DFT results

1. Ge-alloyed polar Pca2₁ Hf0.5Zr0.5O2 with Ge on 3.12% of cation sites, zero stress, one Zr16Hf15GeO64 special quasirandom structure (SQS): r²SCAN+rVV10 (remark: not checked against measurements) Hill-averaged bulk modulus 211 GPa, shear modulus (Voigt–Reuss–Hill average) 109 GPa
2. bare Ru(0001), surface Ru atom (bonded to 9 Ru, and to C of the adsorbate; 0.1 Å above the adsorbate-free surface's top heavy atom) beside reacted CoCp(CO)2 (split into C6H5CoO (on Ru) and CO (on Ru)), coverage 0.99 per nm²: r²SCAN on r²SCAN+rVV10 geometries (remark: other products may be lower) Bader charge on Ru in the ground state 0.06 e, Bader charge on Ru in the core-hole state, including the charge of the hole -0.24 e
3. low-cristobalite SiO2(101) (NH2 coverage: 4.9 nm⁻²), band of the scissor of NH2 bonded to Si (the higher in wavenumber of 2 such; 4 modes per cell), 1.6 nm² surface cell: rev-vdW-DF2 (remark: such values missed their lab check in r2SCAN+rVV10; one of several forms of this termination) intensity-weighted centroid of the harmonic frequencies 1553 cm⁻¹
4. gaseous SiF3Br, name: bromotrifluorosilane: ωB97X-D3(BJ) stockholder (Hirshfeld) charge on Si 0.56 e, Hirshfeld charge on each F atom -0.18 e, stockholder (Hirshfeld) charge on Br -0.04 e
5. hydroxylated (-111)-oriented monoclinic HfO2 surface with 2.3 × 10¹⁴ terminal and 2.3 × 10¹⁴ bridging OH per cm², band of the bend of OH bonded to two Hf (mixed with the Hf-O stretch of OH bonded to two Hf; the 4th highest in wavenumber of 5 such; one mode per cell) at the reacting site after the step (O)2HfCl2* + H2O → (O)2HfCl(OH)* + HCl (earlier: HfCl4 binds at O-H and loses Cl as HCl, then the grafted group loses Cl as HCl to another O-H), 1.3 nm² surface cell: rev-vdW-DF2 (remark: not checked against measurements; the product may have lower forms; less sure, as it couples to atoms that were held) IIR per cell (E ⊥ surface) 20 km/mol
6. F + As system (two neutral atoms in free space), lowest-energy electronic solution found, classical scattering integral over the repulsive part of the pair potential, As impact on F at rest, energy as E_lab: scalar-relativistic r²SCAN (remark: not checked against measurements) nuclear stopping cross-section εn at an incident energy of 494 eV 408 eV Å², nuclear stopping cross-section εn at an incident energy of 1483 eV 744 eV Å², nuclear stopping cross-section εn at an incident energy of 4944 eV 1170 eV Å², nuclear stopping cross-section εn at an incident energy of 14831 eV 1580 eV Å²
7. amorphous InGaZnO4 quenched at 270 K/ps, In atom (bonded to 4 O and 1 H; to 6 O without the defect; 1.98 Å from the defect) at an O vacancy holding one H (charge -1; as H on metal; the missing O was bonded to 2 In, 1 Ga and 1 Zn; nearest metals Zn at 1.8 Å, In at 1.8 Å, Ga at 1.9 Å, In at 2.7 Å and Ga at 3.3 Å): LAK on r²SCAN geometries (remark: such values missed their lab check, which had only other elements; a learned potential made the glass; it may ionize in a larger cell; metals trap two of the electrons, and in HSE06 such forms are almost never as stable as charge +1; includes a lasting rearrangement of the glass) C_Q(¹¹⁵In) 142 MHz
8. gas-phase reaction Co(MeCp)(CO)2 + H2 → CoH(CO)2 + MeCpH: CCSD(T)//PBE0-D3(BJ) (remark: not checked against measurements; the saddle lies below the separated products; a large T1 diagnostic; the products need a change of spin; oxidative addition wasn't searched) enthalpy of activation, ΔH‡, at T = 298 K for a single step, with separated reactants as the zero of enthalpy 193.0 kJ/mol
9. a shorted capacitor of tetragonal (P4mm) BaTiO3 (001) between Pt(001) electrodes, 21 cation planes thick, ending in BaO, fcc Pt strained to fit the film, abrupt single-domain model, planes counted from the interface that the polarization points away from: r²SCAN+rVV10 (remark: not checked against measurements) layer-resolved out-of-plane cation–anion polar shift (cation layer 7) 0.15 Å, layer-resolved out-of-plane cation–anion polar shift (cation layer 8) 0.16 Å, layer-resolved out-of-plane cation–anion polar shift (cation layer 9) 0.15 Å, layer-resolved out-of-plane cation–anion polar shift (cation layer 10) 0.16 Å, layer-resolved out-of-plane cation–anion polar shift (cation layer 11) 0.15 Å, layer-resolved out-of-plane cation–anion polar shift (cation layer 12) 0.16 Å
10. OH⁻-induced splitting of Si(CH3)(NH2)2-NHSiH3 (SiCN model cluster) at its Si–N bond under aqueous conditions, 3 additional explicit waters, etchant concentration 1 mol/L, associative mechanism, alternative to the lowest-energy path located: PBE0-D3(BJ)/SMD//B3LYP-D4 (remark: this method missed its lab check; ωB97M-V's Si-N barriers are far below those from measured etch rates) overall free-energy barrier ΔG‡ (25 °C, largest climb from the reactants or any earlier minimum) 75.1 kJ/mol
11. amorphous oxide with a metal composition of In:Ga:Zn = 1:2:1, Zn atom (bonded to 4 O; to 5 O without the defect; 2.38 Å from the defect) at an O vacancy holding one H (charge +1; as H on metal; the missing O was bonded to 1 In, 2 Ga and 1 Zn; nearest metals Ga at 1.8 Å, Ga at 2.1 Å, In at 2.2 Å, Zn at 2.4 Å and Zn at 3.6 Å): HSE06 on r²SCAN geometries (remark: such values missed their lab check; a learned potential made the glass) C_Q(⁶⁷Zn) 25.5 MHz
12. NHN* → N2* + H* on Mo(321): optB88-vdW//rev-vdW-DF2 (remark: the same calculation in rev-vdW-DF2 missed its lab check) activation energy (Ea) relative to the adsorbed reactant state 0.72 eV